Computed values

Calculations on CuO2 (copper dioxide) in Fd-3m with WC (remark: doubtful: the run may have ended in a false, metastable or unconverged electronic or spin state) yield an E_f of -0.16 eV/atom.
Calculations on GeBiSbSe4 in I-4m2 with DFT-PBE yield an E_f of -0.20 eV/atom.
Calculations on Hg2Ge in Fm-3m with DFT-PBEsol yield an E_f of 0.16 eV/atom.
Calculations on ZrHf2Ba3O9 in P-3m1 with DFT-PBE (remark: doubtful: it includes the strain energy of another functional's geometry) yield an E_f of -3.34 eV/atom.
Calculations on AlInPSb in P-4m2 with DFT (r2SCAN) yield an E_f of -0.32 eV/atom.
Calculations on HgAsSe3 in C2/m with SevenNet-l3i5 (machine-learned potential) (remark: doubtful: it includes the strain energy of another functional's geometry) yield an E_f of -0.02 eV/atom.
Calculations on GaInAsSb in Pm with DFT-PBEsol yield an E_f of -0.13 eV/atom.
With DFT-PBE, we obtain for NbWO4 in P2_1/c an E_f of -2.20 eV/atom.
With DFT-PBE, we obtain for SrCaHf2O6 in P4mm (remark: doubtful: it includes the strain energy of another functional's geometry) an E_f of -3.23 eV/atom.
Calculations on ZnMgSe2 in P3m1 with DFT-PBEsol yield an E_f of -0.90 eV/atom.
Calculations on AgLa2Ge3Si3 in Amm2 with DFT-PBEsol yield an E_f of -0.38 eV/atom.
Calculations on Cu2NiCo2 in R3m with DFT-PBEsol yield an E_f of 0.03 eV/atom.